First-principles data

transition-state theory on r2SCAN+rVV10 predicts that the reaction SiH2Cl2(g) → SiHCl2* + H* (dissociative adsorption) at the two atoms of one dimer (bare Si and bare Si) on clean silicon (001) surface with a 2×1 reconstruction (in-plane supercell area 2.36 nm²) (remark: this method missed its lab check on barriers) has a log10[k(800 °C)/s⁻¹], starting from the adsorbed state of 11.4 and a log10[k(1000 °C)/s⁻¹], starting from the adsorbed state of 11.5.
transition-state theory on HSE06-D3(BJ)//r2SCAN+rVV10 gives the reaction O-H* + O-SiH2I* → (O)2SiH2* + HI (later ligand exchange; following O-H* + SiH2I2 → O-SiH2I* + HI; the grafted Si is bonded to one O of the surface) on non-crystalline SiO2 with 4.1 surface OH per nm² (in-plane supercell area 1.45 nm²) (remark: r2SCAN+rVV10 missed its lab check on barriers; one patch of a glass that a learned potential made) a log10 of the rate constant in s⁻¹ at 100 °C of 1.4, a log10 of the rate constant in s⁻¹ at 200 °C of 3.4, a log10 of the rate constant in s⁻¹ at 300 °C of 4.7 and a log10 of the rate constant in s⁻¹ at 400 °C of 5.6.
transition-state theory on r2SCAN+rVV10 predicts that the reaction F* + H* → HF(g) (recombinative desorption) at neighbouring atoms of two dimers in one row (Ge-F and Ge-H) on (001)-(2×1) surface of Si, clean away from the reaction site (in-plane supercell area 2.36 nm²) (remark: this method missed its lab check on barriers; a state with two lone dangling bonds may have a lower, spin-polarized form) has a log10 of the rate constant in s⁻¹ at 400 °C of 1.5, a log10 of the rate constant in s⁻¹ at 600 °C of 4.2, a log10 of the rate constant in s⁻¹ at 800 °C of 5.8 and a log10 of the rate constant in s⁻¹ at 1000 °C of 7.0.